At the r2SCAN level, the (110) surface of orthorhombic magnesium silicon nitride (Pna21) shows a surface energy σ of 2.15 J m-2.

According to r2SCAN, the (101) surface of FeAl3Sb4 (P-4m2) (remark: may be polar) has a surface energy σ of 0.62 J m-2.

According to r2SCAN, the (213) surface of tetragonal CuBO2 (I-42d) (remark: may be polar) has a surface energy σ of 0.55 J m-2.

At the r2SCAN+rVV10 level, the (22-3) surface of monoclinic CuInTeS (Cc) shows a surface energy σ of 0.56 J m-2.

According to r2SCAN, the (001) surface of orthorhombic Sc2ZrGe3 (Cmcm) has a surface energy σ of 1.21 J m-2.

According to r2SCAN+rVV10, the (0001) surface of La3AgSnS7 (P63) has a surface energy σ of 0.86 J m-2.

At the r2SCAN level, the (001) surface of tetragonal Pt3Pb3Bi4 (P4/m) shows a surface energy σ of 0.50 J m-2.

At the r2SCAN+rVV10 level, the (001) surface of Li3I2Br (Cmc21) shows a surface energy σ of 0.26 J m-2.

At the r2SCAN+rVV10 level, the (10-17) surface of rhombohedral BaSrTeSe (R3m) shows a surface energy σ of 0.63 J m-2.

According to r2SCAN, the (021) surface of Mg5O4Te (C2) (remark: perhaps lowered by a distortion) has a surface energy σ of 0.39 J m-2.

At the r2SCAN level, the (121) surface of SnGe25Si14 (P-4) (remark: may be polar) shows a surface energy σ of 1.33 J m-2.

At the r2SCAN+rVV10 level, the (110) surface of TlNdP2S7 (P21/c) shows a surface energy σ of 0.32 J m-2.

At the r2SCAN level, the (100) surface of orthorhombic Cu2SiO3 (Cmc21) shows a surface energy σ of 0.25 J m-2.

At the r2SCAN level, the (221) surface of orthorhombic Ba8Sn3Sb4O24 (Cmmm) (remark: may be polar) shows a surface energy σ of 1.23 J m-2.

According to r2SCAN, the (0001) surface of Au2Al3Bi (P-3m1) has a surface energy σ of 0.18 J m-2.

At the r2SCAN level, the (011) surface of olivine-type calcium orthogermanate shows a surface energy σ of 1.17 J m-2.

At the r2SCAN level, the (100) surface of V4ZnSi7 (C2/c) shows a surface energy σ of 2.20 J m-2.

At the r2SCAN level, the (10-13) surface of hexagonal Mg2WMoN4 (P-6m2) (remark: may be polar) shows a surface energy σ of 2.85 J m-2.

At the r2SCAN level, the (021) surface of Rb4TiO4 (C2/c) shows a surface energy σ of 0.26 J m-2.

At the r2SCAN level, the (100) surface of cubic perovskite lead zirconate (remark: perhaps lowered by a distortion) shows a surface energy σ of 1.00 J m-2.

According to r2SCAN+rVV10, the (113) surface of K6Bi2O (Amm2) has a surface energy σ of 0.32 J m-2.

At the r2SCAN level, the (30-31) surface of hexagonal CoRh3 (P63/mmc) shows a surface energy σ of 2.37 J m-2.

According to r2SCAN+rVV10, the (102) surface of Li7BiS2 (I4/mmm) (remark: may be polar) has a surface energy σ of 0.58 J m-2.

According to r2SCAN, the (530) surface of orthorhombic InAl4P5 (Cmc21) has a surface energy σ of 0.88 J m-2.

At the r2SCAN level, the (021) surface of monoclinic Pd2ZnSi (P21) shows a surface energy σ of 1.31 J m-2.

At the r2SCAN level, the (0001) surface of hexagonal CaLaCu4 (P6/mmm) shows a surface energy σ of 0.89 J m-2.

According to r2SCAN+rVV10, the (0001) surface of rhombohedral Na16Hg3Te8 (R3m) has a surface energy σ of 0.23 J m-2.

At the r2SCAN+rVV10 level, the (211) surface of Rh2Pd6ZnIn7 (Fd-3m) shows a surface energy σ of 1.43 J m-2.

According to r2SCAN, the (210) surface of tetragonal La8Sc3Al4HfO24 (P4/m) has a surface energy σ of 1.33 J m-2.

According to r2SCAN, the (010) surface of orthorhombic BaSr2Al2N4 (Pnna) has a surface energy σ of 1.06 J m-2.

At the r2SCAN+rVV10 level, the (106) surface of tetragonal Na3In2AlTe6 (I-42d) (remark: perhaps lowered by a distortion) shows a surface energy σ of 0.37 J m-2.

At the r2SCAN+rVV10 level, the (111) surface of cubic CsGaF3 (Fm-3m) (differently terminated) (remark: perhaps lowered by a distortion) shows a surface energy σ of 0.57 J m-2.